Compound & Symmetry & Method & Result \\
\hline
ZnMg$_3$CsP$_3$ & Pmm2, #25 & r²SCAN & DOS effective mass m$_d$* of the conduction band 0.38 m_e; effective density of states at the conduction band edge at 300 K 5.8e+18 cm^-3; energy distance from the lowest conduction band to the next 0.99 eV; hole mass 1.5 m_e; m$_h$* (DOS) 3.9 m_e; effective DOS N$_v$ (T = 300 K) 1.9e+20 cm^-3 \\
CdNa$_2$Ge$_2$Se$_6$ & Cc, #9 & r2SCAN+rVV10 & DOS effective mass m$_d$* of the conduction band 1.2 m_e; effective density of states at the conduction band edge at 300 K 3.3e+19 cm^-3; energy distance from the lowest conduction band to the next 0.00 eV; hole mass 1.3 m_e; m$_h$* (DOS) 1.4 m_e; effective DOS N$_v$ (T = 300 K) 4e+19 cm^-3 \\
Pa$_2$SrRb$_2$O$_7$ & I4/mmm, #139 & r²SCAN & DOS effective mass m$_d$* of the conduction band 14 m_e; effective density of states at the conduction band edge at 300 K 1.4e+21 cm^-3; energy distance from the lowest conduction band to the next 0.00 eV; hole mass 5.1 m_e; m$_h$* (DOS) 5.9 m_e; effective DOS N$_v$ (T = 300 K) 3.6e+20 cm^-3 \\
Mg$_3$Rb$_2$S$_4$ & Ibam, #72 & r2SCAN+rVV10 & DOS effective mass m$_d$* of the conduction band 0.31 m_e; effective density of states at the conduction band edge at 300 K 4.3e+18 cm^-3; energy distance from the lowest conduction band to the next 0.39 eV; hole mass 1.9 m_e; m$_h$* (DOS) 3.9 m_e; effective DOS N$_v$ (T = 300 K) 1.9e+20 cm^-3 \\
Ba2FeScO6 & Fm-3m & r2SCAN+U & DOS effective mass m$_d$* of the conduction band 17 m_e; effective density of states at the conduction band edge at 300 K 1.7e+21 cm^-3; energy distance to the next-lowest conduction band with the same spin orientation 0.00 eV; hole mass 2.3 m_e; m$_h$* (DOS) 6.7 m_e; effective DOS N$_v$ (T = 300 K) 4.3e+20 cm^-3 \\
In$_2$CaSe$_4$ & Cccm, #66 & r2SCAN+rVV10 & DOS effective mass m$_d$* of the conduction band 1.3 m_e; effective density of states at the conduction band edge at 300 K 3.7e+19 cm^-3; energy distance from the lowest conduction band to the next 0.66 eV; hole mass 0.68 m_e; m$_h$* (DOS) 1.2 m_e; effective DOS N$_v$ (T = 300 K) 3.3e+19 cm^-3 \\
PbTl$_2$RbBr$_5$ & Immm, #71 & r2SCAN+rVV10 & DOS effective mass m$_d$* of the conduction band 0.81 m_e; effective density of states at the conduction band edge at 300 K 1.8e+19 cm^-3; energy distance from the lowest conduction band to the next 0.42 eV; hole mass 0.48 m_e; m$_h$* (DOS) 1.0 m_e; effective DOS N$_v$ (T = 300 K) 2.6e+19 cm^-3 \\
C$_{17}$H$_{17}$N$_3$O$_2$S & P2$_1$, #4 & r2SCAN+rVV10 & DOS effective mass m$_d$* of the conduction band 17 m_e; effective density of states at the conduction band edge at 300 K 1.7e+21 cm^-3; energy distance from the lowest conduction band to the next 0.00 eV; hole mass 19 m_e; m$_h$* (DOS) 15 m_e; effective DOS N$_v$ (T = 300 K) 1.4e+21 cm^-3 \\
DySm$_3$Tl$_4$S$_8$ & R-3m, #166 & r2SCAN+rVV10 & DOS effective mass m$_d$* of the conduction band 1.5 m_e; effective density of states at the conduction band edge at 300 K 4.7e+19 cm^-3; energy distance from the lowest conduction band to the next 0.05 eV; hole mass 0.36 m_e; m$_h$* (DOS) 0.38 m_e; effective DOS N$_v$ (T = 300 K) 5.9e+18 cm^-3 \\
C$_4$H$_7$N$_5$O$_2$ & P2$_1$/c, #14 & r2SCAN+rVV10 & DOS effective mass m$_d$* of the conduction band 7.0 m_e; effective density of states at the conduction band edge at 300 K 4.7e+20 cm^-3; energy distance from the lowest conduction band to the next 0.00 eV; hole mass 7.7 m_e; m$_h$* (DOS) 9.6 m_e; effective DOS N$_v$ (T = 300 K) 7.4e+20 cm^-3 \\
NbCs$_2$I$_4$Cl$_2$ & I4/mmm, #139 & r2SCAN+rVV10 & DOS effective mass m$_d$* of the conduction band 3.1 m_e; effective density of states at the conduction band edge at 300 K 1.3e+20 cm^-3; energy distance to the next-lowest conduction band with the same spin orientation 0.04 eV; hole mass 6.2 m_e; m$_h$* (DOS) 4.8 m_e; effective DOS N$_v$ (T = 300 K) 2.6e+20 cm^-3 \\
Rb$_2$SiF$_6$ & P6$_3$mc, #186 & r²SCAN & DOS effective mass m$_d$* of the conduction band 0.52 m_e; effective density of states at the conduction band edge at 300 K 9.4e+18 cm^-3; energy distance from the lowest conduction band to the next 1.71 eV; hole mass 41 m_e; m$_h$* (DOS) 34 m_e; effective DOS N$_v$ (T = 300 K) 5e+21 cm^-3 \\
LiLuC$_2$O$_6$ & R-3, #148 & r²SCAN & DOS effective mass m$_d$* of the conduction band 1.1 m_e; effective density of states at the conduction band edge at 300 K 2.8e+19 cm^-3; energy distance from the lowest conduction band to the next 0.80 eV; hole mass 2.6 m_e; m$_h$* (DOS) 8.0 m_e; effective DOS N$_v$ (T = 300 K) 5.7e+20 cm^-3 \\
CeAgCsCl$_6$ & P-31c, #163 & r2SCAN+rVV10 & DOS effective mass m$_d$* of the conduction band 40 m_e; effective density of states at the conduction band edge at 300 K 6.2e+21 cm^-3; energy distance from the lowest conduction band to the next 0.00 eV; hole mass 26 m_e; m$_h$* (DOS) 17 m_e; effective DOS N$_v$ (T = 300 K) 1.7e+21 cm^-3 \\
Cs3RbHg2Cl8 & P-3m1 & r2SCAN+rVV10 & DOS effective mass m$_d$* of the conduction band 0.62 m_e; effective density of states at the conduction band edge at 300 K 1.2e+19 cm^-3; energy distance from the lowest conduction band to the next 0.52 eV; hole mass 4.3 m_e; m$_h$* (DOS) 6.6 m_e; effective DOS N$_v$ (T = 300 K) 4.3e+20 cm^-3 \\
MgCa$_4$Te$_5$ & R-3m, #166 & r2SCAN+rVV10 & DOS effective mass m$_d$* of the conduction band 1.0 m_e; effective density of states at the conduction band edge at 300 K 2.6e+19 cm^-3; energy distance from the lowest conduction band to the next 0.43 eV; hole mass 0.64 m_e; m$_h$* (DOS) 0.70 m_e; effective DOS N$_v$ (T = 300 K) 1.5e+19 cm^-3 \\
BaSn2P2 & P42mc & r2SCAN+rVV10 & DOS effective mass m$_d$* of the conduction band 1.5 m_e; effective density of states at the conduction band edge at 300 K 4.6e+19 cm^-3; energy distance from the lowest conduction band to the next 0.21 eV; hole mass 0.71 m_e; m$_h$* (DOS) 2.4 m_e; effective DOS N$_v$ (T = 300 K) 9.1e+19 cm^-3 \\
C8H13NO6 & P21 & r2SCAN+rVV10 & DOS effective mass m$_d$* of the conduction band 19 m_e; effective density of states at the conduction band edge at 300 K 2.1e+21 cm^-3; energy distance from the lowest conduction band to the next 0.00 eV; hole mass 26 m_e; m$_h$* (DOS) 15 m_e; effective DOS N$_v$ (T = 300 K) 1.4e+21 cm^-3 \\
NiMoO4·H2O & C2/c & r2SCAN+U & DOS effective mass m$_d$* of the conduction band 3.9 m_e; effective density of states at the conduction band edge at 300 K 2e+20 cm^-3; energy distance to the next-lowest conduction band with the same spin orientation 0.41 eV; hole mass 2.7 m_e; m$_h$* (DOS) 4.3 m_e; effective DOS N$_v$ (T = 300 K) 2.2e+20 cm^-3 \\
ZnCaSi$_3$O$_8$ & P-1, #2 & r²SCAN & DOS effective mass m$_d$* of the conduction band 0.50 m_e; effective density of states at the conduction band edge at 300 K 8.8e+18 cm^-3; energy distance from the lowest conduction band to the next 2.28 eV; hole mass 6.6 m_e; m$_h$* (DOS) 9.0 m_e; effective DOS N$_v$ (T = 300 K) 6.7e+20 cm^-3 \\
BaMnO2Se & Cmcm & r²SCAN & DOS effective mass m$_d$* of the conduction band 4.4 m_e; effective density of states at the conduction band edge at 300 K 2.3e+20 cm^-3; energy distance to the next-lowest conduction band with the same spin orientation 0.15 eV; hole mass 1.7 m_e; m$_h$* (DOS) 3.1 m_e; effective DOS N$_v$ (T = 300 K) 1.4e+20 cm^-3 \\
ReRb$_2$Br$_4$F$_2$ & C2/m, #12 & r2SCAN+rVV10 & DOS effective mass m$_d$* of the conduction band 11 m_e; effective density of states at the conduction band edge at 300 K 8.8e+20 cm^-3; energy distance to the next-lowest conduction band with the same spin orientation 0.61 eV; hole mass 5.3 m_e; m$_h$* (DOS) 5.5 m_e; effective DOS N$_v$ (T = 300 K) 3.3e+20 cm^-3 \\
VSnLi$_4$O$_6$ & C2, #5 & r2SCAN+U & DOS effective mass m$_d$* of the conduction band 7.3 m_e; effective density of states at the conduction band edge at 300 K 4.9e+20 cm^-3; energy distance to the next-lowest conduction band with the same spin orientation 0.11 eV; energy offset to the CBM of the other spin channel 0.69 eV; hole mass 7.6 m_e; m$_h$* (DOS) 7.8 m_e \\
PmCmV2O8 & I-4m2 & r²SCAN & DOS effective mass m$_d$* of the conduction band 0.69 m_e; effective density of states at the conduction band edge at 300 K 1.4e+19 cm^-3; energy distance to the next-lowest conduction band with the same spin orientation 0.63 eV; energy offset to the CBM of the other spin channel 0.10 eV; hole mass 11 m_e; m$_h$* (DOS) 9.0 m_e \\
CsCeF6 & P42/m & r²SCAN & DOS effective mass m$_d$* of the conduction band 13 m_e; effective density of states at the conduction band edge at 300 K 1.2e+21 cm^-3; energy distance to the next-lowest conduction band with the same spin orientation 0.00 eV; energy offset to the CBM of the other spin channel 2.27 eV; hole mass 6.4 m_e; m$_h$* (DOS) 7.4 m_e \\
MgK$_6$S$_4$ & P6$_3$mc, #186 & r2SCAN+rVV10 & DOS effective mass m$_d$* of the conduction band 0.46 m_e; effective density of states at the conduction band edge at 300 K 7.8e+18 cm^-3; energy distance from the lowest conduction band to the next 1.23 eV; hole mass 5.4 m_e; m$_h$* (DOS) 7.3 m_e; effective DOS N$_v$ (T = 300 K) 4.9e+20 cm^-3 \\
Ag$_2$SrBr$_4$ & C2/m, #12 & r2SCAN+rVV10 & DOS effective mass m$_d$* of the conduction band 0.36 m_e; effective density of states at the conduction band edge at 300 K 5.5e+18 cm^-3; energy distance from the lowest conduction band to the next 2.03 eV; hole mass 3.1 m_e; m$_h$* (DOS) 8.5 m_e; effective DOS N$_v$ (T = 300 K) 6.2e+20 cm^-3 \\
C$_{18}$H$_{17}$NO$_4$ & P2$_1$, #4 & r2SCAN+rVV10 & DOS effective mass m$_d$* of the conduction band 11 m_e; effective density of states at the conduction band edge at 300 K 9.5e+20 cm^-3; energy distance from the lowest conduction band to the next 0.00 eV; hole mass 7.8 m_e; m$_h$* (DOS) 6.9 m_e; effective DOS N$_v$ (T = 300 K) 4.6e+20 cm^-3 \\
MnSr$_2$Br$_6$ & P2$_1$/c, #14 & r2SCAN+U+rVV10 & DOS effective mass m$_d$* of the conduction band 3.7 m_e; effective density of states at the conduction band edge at 300 K 1.8e+20 cm^-3; energy distance to the next-lowest conduction band with the same spin orientation 0.12 eV; hole mass 8.5 m_e; m$_h$* (DOS) 9.3 m_e; effective DOS N$_v$ (T = 300 K) 7.2e+20 cm^-3 \\
AgLa$_3$GeSe$_7$ & P6$_3$, #173 & r2SCAN+rVV10 & DOS effective mass m$_d$* of the conduction band 1.2 m_e; effective density of states at the conduction band edge at 300 K 3.2e+19 cm^-3; energy distance from the lowest conduction band to the next 0.32 eV; hole mass 1.3 m_e; m$_h$* (DOS) 2.1 m_e; effective DOS N$_v$ (T = 300 K) 7.4e+19 cm^-3 \\
MnBaCs$_2$Br$_6$ & Fm-3m, #225 & r2SCAN+U+rVV10 & DOS effective mass m$_d$* of the conduction band 5.6 m_e; effective density of states at the conduction band edge at 300 K 3.3e+20 cm^-3; energy distance to the next-lowest conduction band with the same spin orientation 0.00 eV; hole mass 18 m_e; m$_h$* (DOS) 15 m_e; effective DOS N$_v$ (T = 300 K) 1.4e+21 cm^-3 \\
K$_2$MgC$_2$O$_6$ & R-3m, #166 & r²SCAN & DOS effective mass m$_d$* of the conduction band 1.1 m_e; effective density of states at the conduction band edge at 300 K 3.1e+19 cm^-3; energy distance from the lowest conduction band to the next 0.58 eV; hole mass 2.0 m_e; m$_h$* (DOS) 3.0 m_e; effective DOS N$_v$ (T = 300 K) 1.3e+20 cm^-3 \\